Calculated properties

Q: What does r2SCAN+rVV10 give for the (001) surface of TiIrSi2 (P21/m) (18.1 Å film)?
A: The average DOS within approximately ±0.2 eV of the Fermi level is 0.479 states/eV per atom.

Q: What does rev-vdW-DF2 give for a (110) film of ScAg (about 10 Å thick)?
A: The average DOS within approximately ±0.2 eV of the Fermi level is 1.105 states/eV per atom.

Q: What does DFT-PBEsol give for 1T-TiSe2 (P-3m1)?
A: The average DOS within approximately ±0.2 eV of the Fermi level is 0.319 states/eV per atom and the average electron speed at the Fermi level is 4.282 10⁵ m/s.

Q: What does DFT (LDA) give for the (001) surface plane of bcc Mo (11.0 Å thin film)?
A: The average DOS within approximately ±0.2 eV of the Fermi level is 0.973 states/eV per atom.

Q: What does DFT-PBE give for the (11-20) surface plane of AlB2-type CaGa2 (4.3 Å thin film)?
A: The average DOS within approximately ±0.2 eV of the Fermi level is 0.793 states/eV per atom.

Q: What does DFT (r2SCAN) give for the (100) surface plane of HfZrSi2 (P2_1/m) (10.6 Å thin film)?
A: The average DOS within approximately ±0.2 eV of the Fermi level is 0.475 states/eV per atom.

Task: estimate the DFT-PBE result for the (110) surface plane of face-centered cubic Ti (14.3 Å thin film).
Answer: average DOS within approximately ±0.2 eV of the Fermi level 1.581 states/eV per atom

Q: What does DFT (r2SCAN) give for niccolite (NiAs)?
A: The average DOS within approximately ±0.2 eV of the Fermi level is 0.476 states/eV per atom and the average electron speed at the Fermi level is 6.529 10⁵ m/s.

Task: estimate the DFT-PBEsol result for the (100) surface plane of NaYBi (I4/mmm) (7.2 Å thin film).
Answer: average DOS within approximately ±0.2 eV of the Fermi level 0.896 states/eV per atom

Q: What does DFT (r2SCAN) give for the (110) surface plane of HfZrC2 (P4/mmm) (9.4 Å thin film)?
A: The average DOS within approximately ±0.2 eV of the Fermi level is 0.121 states/eV per atom.

Q: What does optB88-vdW give for Ti2HfCN2 (Imm2)?
A: The average DOS within approximately ±0.2 eV of the Fermi level is 0.371 states/eV per atom.

Task: estimate the DFT-PBE result for a (110) film of LiAg2Cd (about 9 Å thick).
Answer: average DOS within approximately ±0.2 eV of the Fermi level 0.388 states/eV per atom

Q: What does rVV10 give for a 2D form of mackinawite (FeS) (3-layer slab) (remark: doubtful)?
A: The average DOS within approximately ±0.2 eV of the Fermi level is 0.532 states/eV per atom.

Q: What does DFT (r2SCAN) give for the (100) surface plane of AgNiIn (I4mm) (4.7 Å thin film) (remark: doubtful)?
A: The average DOS within approximately ±0.2 eV of the Fermi level is 0.728 states/eV per atom.

Q: What does DFT-PBEsol give for the (0001) surface plane of 2H-Ag (9.6 Å thin film)?
A: The average DOS within approximately ±0.2 eV of the Fermi level is 0.311 states/eV per atom.

Task: estimate the DFT-PBE result for the (010) surface plane of TaNbWC3 (Imm2) (4.4 Å thin film).
Answer: average DOS within approximately ±0.2 eV of the Fermi level 0.494 states/eV per atom

Task: estimate the RPBE result for the (11-20) surface of InPb (R-3m) (10.5 Å film).
Answer: average DOS within approximately ±0.2 eV of the Fermi level 0.498 states/eV per atom

Q: What does DFT-PBE give for the (100) surface plane of PdNi (Pmmn) (8.1 Å thin film)?
A: The average DOS within approximately ±0.2 eV of the Fermi level is 1.771 states/eV per atom, the spin polarisation in the vicinity of the Fermi level is -79.56 % and the maximum atom-resolved spin moment is 0.960 Bohr magnetons.

Task: estimate the DFT (r2SCAN) result for the (110) surface plane of Ti2CuAl (Pmmm) (6.9 Å thin film).
Answer: average DOS within approximately ±0.2 eV of the Fermi level 1.034 states/eV per atom

Q: What does DFT-PBE give for the (110) surface plane of B2 LuAu (20.0 Å thin film)?
A: The average DOS within approximately ±0.2 eV of the Fermi level is 0.574 states/eV per atom.

Q: What does DFT-PBEsol give for the (010) surface plane of BaPd2SbBi (Pmm2) (7.3 Å thin film)?
A: The average DOS within approximately ±0.2 eV of the Fermi level is 0.816 states/eV per atom.

Q: What does DFT (LDA) give for the (111) surface plane of Au (Im-3m) (4.8 Å thin film) (remark: doubtful)?
A: The average DOS within approximately ±0.2 eV of the Fermi level is 0.237 states/eV per atom.

Task: estimate the DFT-PBE result for the (11-20) surface of NbMoN2 (P-6m2) (7.2 Å film).
Answer: average DOS within approximately ±0.2 eV of the Fermi level 0.493 states/eV per atom

Task: estimate the RPBE result for the (111) surface plane of Ru3Sb (Pm-3m) (6.8 Å thin film).
Answer: average DOS within approximately ±0.2 eV of the Fermi level 1.600 states/eV per atom

Q: What does DFT (r2SCAN) give for the (0001) surface plane of C40 TaSi2 (P6_222) (11.0 Å thin film)?
A: The average DOS within approximately ±0.2 eV of the Fermi level is 0.684 states/eV per atom.

Task: estimate the vdW-DF-cx result for a sheet of TaNI (P3m1) (2 layers).
Answer: average DOS within approximately ±0.2 eV of the Fermi level 0.567 states/eV per atom

Task: estimate the DFT-PBE result for CuZnSe2 (R3m).
Answer: average DOS within approximately ±0.2 eV of the Fermi level 0.523 states/eV per atom, average electron speed at the Fermi level 4.214 10⁵ m/s, Voigt–Reuss–Hill shear modulus 16.43 GPa, Hill Young's modulus EH 44.83 GPa, elastic constant C11 81.56 GPa and elastic constant C12 42.72 GPa

Task: estimate the vdW-DF-cx result for Ti3CN2 (P-3m1).
Answer: average DOS within approximately ±0.2 eV of the Fermi level 0.388 states/eV per atom

Task: estimate the WC result for the (101) surface plane of MnFe (P4/mmm) (7.9 Å thin film) (remark: doubtful).
Answer: average DOS within approximately ±0.2 eV of the Fermi level 1.358 states/eV per atom

Q: What does DFT-PBE give for the (101) surface plane of β-PdZn (P4/mmm) (4.4 Å thin film)?
A: The average DOS within approximately ±0.2 eV of the Fermi level is 0.322 states/eV per atom.

Task: estimate the PBE+D3(BJ) result for Ni2SeTe (P4mm).
Answer: average DOS within approximately ±0.2 eV of the Fermi level 0.908 states/eV per atom, average electron speed at the Fermi level 3.612 10⁵ m/s, Voigt–Reuss–Hill shear modulus 31.14 GPa, Hill Young's modulus EH 78.63 GPa, elastic constant C11 105.5 GPa and elastic constant C12 46.33 GPa

Task: estimate the r2SCAN+rVV10 result for a 2D form of Hf2SSeTe2 (Cm) (1-layer slab) (remark: doubtful).
Answer: average DOS within approximately ±0.2 eV of the Fermi level 0.130 states/eV per atom